crystal; symmetry; case; method; remark; result
HfO₂ in the tetragonal P42/nmc phase with 6.25% aluminum and 3.12% tungsten substitution on the cation sublattice; -; unstressed, disorder represented by a single Hf₂₉Al₂WO₆₄ quasirandom cell; DFT-PBEsol; "the same calculation in r2SCAN+rVV10 missed its lab check; the tetragonal cell is distorted, and is tetragonal only on average"; ΔE vs. Pca2_1 18.4 meV per formula unit
α-cristobalite SiO₂(101) slab bearing 4.9 single silanols (≡Si-OH) per square nanometer of surface; -; "band of the Si-O stretch of OH bonded to Si (mixed with the bend of OH bonded to Si; motion of the slab's own bonds; the higher in wavenumber of 2 such; 2 modes per cell) at the reacting site after the step O-SiMe3* + AlMe2(OiPr) → O-AlMe(OiPr)* + SiMe4 (earlier: SiMe3(NMe2) binds at O-H and loses NMe2 as HNMe2), cell area 1.6 nm²"; DFT-PBEsol; the product may have lower forms; bond length averaged over the stretching bonds 1.617 Å
cubic RuSi (ruthenium silicide); Pm3̄m; Re atom occupying a Ru lattice site, chemical-potential range limited by precipitation of the pure elements or by vacancies forming spontaneously, without other compounds as competing phases; DFT-r2SCAN; not checked against measurements; "dissolution energy of Re from bulk Re (Ru-rich) -0.35 eV; dissolution energy of Re from bulk Re (Si-rich) -0.62 eV"
gas-phase dissociative electron attachment e⁻ + MgPhCl → MgCl⁻ + Ph; -; -; r2SCAN-D4//ωB97X-D3(BJ); not checked against measurements; thermodynamic threshold energy at 0 K 1.38 eV
product complex of the gas-phase ligand exchange Nb(N(CH3)2)5 + AlH(CH3)2 → NbH(N(CH3)2)4 + Al(N(CH3)2)(CH3)2; -; multiplicity: singlet; PW6B95-D3(BJ)//ωB97X-D3(BJ); not checked against measurements; enthalpy minus the summed enthalpies of the isolated reactants, all at 298 K -168.6 kJ/mol
cubic CoSi₂ (cobalt silicide); Fm3̄m; Ta–vacancy defect pair (Taᵢ–V_Co), in a hole beside the vacant site; DFT-r2SCAN; "not checked against measurements; probably only metastable against splitting into two defects"; "formation energy relative to that of off-center Ta on Co's site -0.46 eV; formation energy relative to the most stable Ta site in the extreme Co-rich limit, where a native defect has zero formation energy 1.59 eV; formation energy relative to the most stable Ta site in the extreme Si-rich limit, where a native defect has zero formation energy 0.65 eV; formation energy above that of the most favorable Ta site, for chemical potentials at the middle of their allowed range 1.12 eV"
In-Ga-Zn oxide (amorphous, 2:3:1 metal atomic ratio); -; "In atom (bonded to 6 O; 2.77 Å from the defect) at interstitial H (charge +1; as a hydroxyl; nearest metals Zn at 2.5 Å, In at 2.7 Å, Zn at 2.7 Å, In at 2.8 Å and Ga at 3.1 Å)"; DFT-r2SCAN; "not checked against measurements; a learned potential made the glass; includes a lasting rearrangement of the glass; without the cell's charged background, about 0.2 eV higher per unit of positive charge; with the core hole its sign may differ"; "initial-state In 1s core-level binding energy shift relative to the In average in the defect-free film 0.32 eV; In 1s binding energy shift in the initial-state approximation, relative to the same atom without the defect 0.19 eV"
bilayer of PtSSe (S-Pt-Se from the bottom) on GaS midway between AbbA BaC and AbbA CbA stacking; -; registry given bottom first, anions in caps, strained to a shared lattice constant a; rev-vdW-DF2; "not checked against measurements; sensitive to the choice of valence shells"; "stacking energy relative to AbbA BaC 11.70 meV per unit cell; interlayer spacing d (between the facing atomic planes) 3.092 Å"
interstitial O near the interface of ZrO₂/SiO₂ on Si(001); -; 1.5 Å into the amorphous SiO2 from interface 3, the second interface of SiO2 with ZrO2, bonded to 1 O + 1 Si at charge 0, bonded to 2 Si at charge -2; TASK; "one site in one model; not converged with the cell's size; the same calculation in HSE06 missed its lab check"; effective U for charge state -1 -0.24 eV
cubic Al₃Sc intermetallic; Pm3̄m; random substitution of aluminum by silicon, Al-site fraction 16%, overall site fraction 12.0/100; LDA on PBEsol geometries; -; electronic density of states at the Fermi energy, N(EF) 0.35 states/(eV atom)
4H-SiC(112̄0) with an overlayer of SiO₂; -; "Si vacancy (charge -3; spin moment 1 μB; 5.3 Å into the 4H-SiC from the interface; nearest its centre are C at 2.0 Å, C at 2.0 Å and C at 2.1 Å) in a stack"; PBEsol on HSE06 geometries; "atoms' shifts narrowly missed their lab check; one small model of the interface"; "defect-induced ΔEB(Si 2p) (initial state, one atom 3.1 Å from the defect center, 2nd highest of 3 distinct values there) -1.49 eV; initial-state Si 2p binding-energy shift caused by the defect (mean over 3 atoms 3.1 Å from the defect's centre, the highest in value of 3 sorts there) -1.19 eV; C 1s ΔBE due to the defect (initial state, single atom, r = 3.5 Å from the defect centre) -1.21 eV"
hydroxylated wurtzite ZnO(0001) (5.6 bridging OH/nm²); -; "Si atom (in SiH3; bonded to 3 H, and to O of the surface) of reacted SiH4 (split into SiH3 (on O) and H (on Zn)), adsorbate coverage of 0.92 per nm²"; r2SCAN on r2SCAN+rVV10 geometries; "the slab has an unscreened polarization field; other products may be lower"; "net Bader charge of the silicon atom in the ground state 2.78 e; Bader charge of Si with the core hole (hole charge included) 2.15 e; extra electrons in the adsorbate's Bader volumes with the core hole relative to the ground state (overestimate of charge transfer) 0.34"
amorphous In-Ga oxide (In:Ga = 1:5); -; O atom (bonded to 1 In and 2 Ga at 1.85 to 2.33 Å), defect-free, quenched sample 7; HSE06 on r2SCAN geometries; "such values missed their lab check; a learned potential made the glass"; oxygen-17 quadrupolar coupling C_Q 5.77 MHz
clean (101̄0) surface of AlN; -; "surface N atom (bonded to 4 Al; 0.1 Å below the adsorbate-free surface's top heavy atom) beside intact adsorbed Mo(CO)6, adsorbate coverage of 1.08 per nm²"; r2SCAN on r2SCAN+rVV10 geometries; a bond of the surface opens; "net Bader charge of the nitrogen atom in the ground state -2.39 e; Bader charge of N with the core hole (hole charge included) -1.75 e"
zero-bias junction of w-Ga₀.₆₇Sc₀.₃₃N(0001) with Si-terminated CoSi₂(111) on both sides; -; 8 cation planes thick, ordered alloy with zigzag chains of the rarer cation, fluorite-type CoSi2 strained to fit the film, abrupt single-domain model, planes counted from the interface that the polarization points away from; r2SCAN+rVV10; not checked against measurements; "g(EF) for cation layer 7 0.0082 per eV per cation; g(EF) for cation layer 8 0.079 per eV per cation"
cubic ordered In₀.₂₅Al₀.₇₅P; P4̄3m; Bi atom occupying an Al lattice site, ordered alloy; r2SCAN with HSE06 band edges; such peaks were too low in GaN; free-to-bound emission peak (radiative electron capture, initial q = +1) 1.06 eV
the gas-phase protolysis WH(O)Cl3 + H2 → WH2(O)Cl2 + HCl; -; -; ωB97M-V//ωB97X-D3(BJ); this method missed its lab check on transition metals' reaction enthalpies; "ΔH_rxn at 298 K 51.8 kJ/mol; ΔG_rxn (100 °C, 1 bar) 41.3 kJ/mol; ΔG_rxn (200 °C, 1 bar) 38.7 kJ/mol; ΔG_rxn (300 °C, 1 bar) 36.4 kJ/mol; ΔG_rxn (400 °C, 1 bar) 34.2 kJ/mol"
wurtzite GaN; -; Al–Mg defect pair (Al_Ga–Mg_Ga), charge -1, atom: N with 1 Al at 1.85 Å, 2 Ga at 1.91 to 1.92 Å and 1 Mg at 2.04 Å, 1.9 Å from the defect; PBEsol ΔSCF on r2SCAN geometries; such values missed their lab check; ΔEB(N 1s) relative to the perfect crystal -1.13 eV
(110)-oriented silicon with hydrogen surface termination outside the reaction site; -; "band of the Si-H stretch of SiH bonded to three Si (the lower in wavenumber of 2 such; one mode per cell) at the reacting site after the step GaCl3(g) → GaCl2* + Cl* (at two bonded surface atoms (bare Si and bare Si)), cell area 1.3 nm²"; r2SCAN+rVV10; the product may have lower forms; "bond length averaged over the stretching bonds 1.498 Å; axial component of the bond's Cartesian interatomic force constant 15.4 eV/Å²"
adlayer of acac on Al/Cu-terminated θ-CuAl2(101); -; 1.41 nm² cell, acac: acetylacetonate; rev-vdW-DF2; -; "work function for an areal density of 2.8 adsorbates per nm² 2.55 eV; q_Bader per adsorbate (average, 2.8 nm⁻²) -1.13 e; work function for an areal density of 3.6 adsorbates per nm² 2.41 eV; q_Bader per adsorbate (average, 3.6 nm⁻²) -1.22 e"
SiH₂I₂* dissociation into SiH₂I* and I* on the Si-terminated (112) surface of tetragonal WSi₂ with 8.0 preadsorbed Cl atoms per nm²; -; surface cell area 1.24 nm²; harmonic transition-state theory on optB88-vdW//rev-vdW-DF2; "the same calculation in rev-vdW-DF2 missed its lab check on clean surfaces' barriers; the layer has a lower arrangement that the search missed; the surface itself rearranges; counts from the reactant's rearranged layer; the top may be too high, as its layer is in a higher form than the reactant's; may include a further rebuilding of the surface; no saddle, and the path may rise further"; log10 of the reactive sticking probability at 300 °C, assuming no blocking by the layer -23.0
single adsorbed zinc atom on bare (0001)-oriented theta-TaN terminated by its tantalum plane; -; no reaction with the surface; RPBE; the same calculation in r2SCAN+rVV10 missed its lab check; adatom adsorption energy vs. free atom, sign chosen so that positive means bound 1.40 eV
bare rutile TiO2(110); -; ordered monolayer of the carboxylic acid C7H6O2 (R-COOH → RCOO* + H*, R = phenyl, H* on a surface anion), 2.61 molecules per nm², 1 per cell; r2SCAN+rVV10 on rev-vdW-DF2 geometries; "this kind of calculation missed its lab check; sensitive to the slab's thickness; such changes were mostly too negative"; surface-dipole contribution to the work function change on coating (vacuum-level step, no band bending) -1.86 eV
MgZnO2 (Pmc21) with Ga on 3.12% of the Zn sites (6.6×10²⁰ cm⁻³); -; ordered alloy, periodic array of neutral dopants, at the undoped r2SCAN lattice, no spin-orbit coupling; TASK on r2SCAN geometries; not checked against measurements; "penetration of the Fermi level into the rigid conduction band of the undoped host filled with as many electrons 0.687 eV; DOS at the Fermi level in the rigid-band approximation (undoped host, same electron density) 1.6e+21 per eV per cm³"
germanium-doped diamond (Fd-3m, 1.56% of C sites substituted, 2.8×10²¹ cm⁻³); -; periodic neutral impurities, r2SCAN lattice of the undoped host, spin-orbit coupling neglected; LAK on r2SCAN geometries; not checked against measurements; "dopant-induced energy shift of the lowest-lying state split from the valence-band edge -1.703 eV; spectral weight of the lowest sublevel of the split valence band edge 8 %; valence band edge shift due to doping (second split component from the bottom) 0.231 eV; spectral weight (SW) of the second lowest of the levels split from the top of the valence band 89 %"
amorphous In-Ga mixed oxide with a molar In-to-Ga ratio of 3:1; -; Ga atom (bonded to 6 O at 1.92 to 2.05 Å), pristine, quenched model 6; DFT-r2SCAN; "such values missed their lab check; a learned potential made the glass"; "nuclear quadrupole coupling constant C_Q of ⁷¹Ga 12.3 MHz; asymmetry parameter of the nuclear quadrupole interaction 0.45"
TiN(100) with one Ti at 2.2 Å depth replaced by Ir; -; -; RPBE on rescaled rev-vdW-DF2 geometries; the same calculation in rev-vdW-DF2 missed its lab check on pure metals; "ΔE_sub (Ir from Ir(s), Ti to Ti(s)) 6.21 eV; solute segregation energy (zero at the corresponding site 4.2 Å deep, negative where this site is more stable) -0.43 eV"
reaction Si3H8* → SiH3SiH2* + SiH3* on Si-terminated IrSi(011) (axes b < a < c) precovered with 2.5 CH2CHCH2 per nm²; -; surface cell area 1.57 nm²; rev-vdW-DF2; "not checked against measurements; it may split as it lands"; reaction energy with each species adsorbed separately -2.95 eV
In-Ga-Zn oxide (amorphous, 1:2:1 metal atomic ratio); -; "O atom (neighbours Ga at 1.77 Å (which has 3 O), Zn at 1.98 Å (4 O), In at 2.10 Å (5 O); 3.03 Å from the defect) at an O vacancy (charge 0; the missing O was bonded to 1 In and 2 Ga; nearest metals Ga at 1.6 Å, In at 1.9 Å, Ga at 2.4 Å, Zn at 2.8 Å and In at 3.6 Å), 1 eV line broadening, absolute energy scale set by the measured peak of ZnO"; LAK with a full core hole on r2SCAN geometries; "such values missed their lab check; a learned potential made the glass"; "onset energy of the oxygen K-edge NEXAFS spectrum at the 0.25 Mb level 531.47 eV; centroid energy of the O K-edge absorption spectrum between 528 and 548 eV 538.61 eV; E_peak (O K-edge XAS, peak 1 of 3) 532.7 eV; position of the 2nd of 3 oxygen K-edge absorption peaks 537.4 eV; hν at O K-edge XAS peak 3 of 3 540.3 eV"
rutile TiO₂ supercell (16 formula units) with 2 Y and 1 Mo substituting for Ti atoms; -; lowest-energy arrangement identified, unstressed, P1, a ≤ b in the ideal rutile setting, single-domain constant-strain response at 0 K; DFT (LDA); "the same calculation in r2SCAN+rVV10 missed its lab check; the rutile cell is partly reconstructed; the rutile cell can't hold a distortion that may lower it; the cell is polar, so this may be a frozen ferroelectric's response; undoped rutile TiO2 comes out much too soft"; "smallest principal component of the static permittivity tensor 93.2; middle eigenvalue of the static dielectric tensor 132; maximum static dielectric eigenvalue ε_max 231"
In-Ga-Zn oxide (amorphous, 4:1:1 metal atomic ratio); -; Ga atom (bonded to 4 O at 1.82 to 1.88 Å), pristine, quenched model 7; DFT-r2SCAN; "such values missed their lab check; a learned potential made the glass"; "nuclear quadrupole coupling constant C_Q of ⁷¹Ga 11.4 MHz; asymmetry parameter of the nuclear quadrupole interaction 0.31"
aqueous ligand-exchange step [Ge(OH)₅]⁻ + C₄H₆O₅ = [Ge(C₄H₄O₅)(OH)₃]⁻ + 2 H₂O; -; ligand, in any protonation state: L-malate; ωB97M-V/SMD//B3LYP-D4 with 12 explicit outer waters; not checked against measurements, and ωB97M-V/SMD's mean absolute error on binding constants is 2.5 log units; "decadic logarithm of Keq at 25 °C 7.5; ΔG°_rxn(25 °C) -42.9 kJ/mol"